Crystal; Symmetry; System; Theory; Remark; Result
Ba2IrCu; R3m, no. 160; neutral Cu on the Ir site, calculated in a cell of 28 atoms; DFT-r2SCAN; -; average DOS within approximately ±0.4 eV of the Fermi level 0.644 states/eV per atom
Ti6Ir7Al16; Fm-3m, no. 225; -; DFT-PBEsol; doubtful; average DOS within approximately ±0.4 eV of the Fermi level 0.529 states/eV per atom
Mn2Fe2Co3Ni9; Pmm2; -; DFT-HSE06; -; "average DOS within approximately ±0.4 eV of the Fermi level 0.253 states/eV per atom; spin polarization near E_F -24.26 %; highest spin magnetic moment among all atomic sites 3.989 μ_B"
PbOsO3; I4_1/amd, no. 141; neutral Os vacancy, calculated in a cell of 40 atoms; BEEF-vdW; -; average DOS within approximately ±0.4 eV of the Fermi level 0.599 states/eV per atom
BaCo2B2; I4/mmm, no. 139; -; HISS; -; average DOS within approximately ±0.4 eV of the Fermi level 0.211 states/eV per atom
IrSn2; Fm-3m; -; HSE03; -; average DOS within approximately ±0.4 eV of the Fermi level 0.374 states/eV per atom
Ti4TaV3C4; R3m, no. 160; Mg substitutional on Ti (site 2 of 2), 1 of 8 replaced; vdW-DF-C09; -; average DOS within approximately ±0.4 eV of the Fermi level 0.741 states/eV per atom
CaYNi2As2; P-3m1, no. 164; -; DFT-PBEsol; -; "average DOS within approximately ±0.4 eV of the Fermi level 0.590 states/eV per atom; arithmetic mean of the Voigt and Reuss shear moduli 50.50 GPa; E_Hill 129.0 GPa; elastic constant C11 207.2 GPa; elastic constant C12 96.69 GPa; elastic constant C13 50.58 GPa"